DFT results

Formula	Space group	System	Functional	Remark	Result
Nb6As2S7	P-62m	-	B3LYP	-	ΔEf -0.99 eV per atom
Th3HfO8	Pm-3m	(111) surface	r2SCAN meta-GGA	-	E_vac − E_VBM 6.02 eV
high-temperature Ge3Ru2	-	-	the study of doping limits (r2SCAN, against HSE06's band edges)	-	n-type pinning energy below the CBM 0.22 eV; lowest Fermi level attainable by p-type doping, referenced to the VBM -0.39 eV
O9Sb2Zn4	P-3c1, #165	-	r2SCAN meta-GGA	-	total magnetic moment per atom 0.00 Bohr magnetons per atom
stibioclaudetite (SbAsO3)	P21/c	-	HSE06 hybrid DFT	-	computed direct gap Eg^dir 4.59 eV
MoRh2	Cmcm, #63	-	r2SCAN meta-GGA	-	atomic volume 14.2 Å³/atom
Cr2SnF8	P-1	-	HSE06 hybrid DFT	-	computed bandgap energy 3.93 eV
B4Ba2O11Sc2	C2/c, #15	-	HSE06 hybrid DFT	-	computed bandgap energy 5.32 eV
O4Pu2Sr	Pnma, #62	neutral Sr vacancy, Sr-rich regime	r2SCAN meta-GGA	-	defect formation enthalpy ΔHf 1.83 eV
Ba2Mg2Sb2Te	R-3m	-	r2SCAN+rVV10	-	density ρ 4.68 g cm⁻³; E_hull (compound itself excluded from the hull) 4 meV/atom; atomization energy per atom 3.60 eV per atom
Ti8AlB18	P6/mmm	-	r2SCAN meta-GGA	-	incompressibility 255 GPa
(102)-oriented Ag9Li3Te2 surface	P21/m, #11	-	r2SCAN meta-GGA	-	work function Φ 3.79 eV
(101)-oriented AsCuSc2 surface	Cmcm, #63	-	r2SCAN meta-GGA	-	work function Φ 3.82 eV
Na6Sn2(BO3)4(SO4)	Fd-3	(111) surface	r2SCAN meta-GGA	may be polar	specific surface energy 1.16 J m-2
B12In2Ti7	Immm, #71	-	GGA-PBEsol	-	atomic volume 10.2 Å³/atom
ZnBe2N2	P-3m1	(01-11) surface	r2SCAN meta-GGA	-	specific surface energy 0.83 J m-2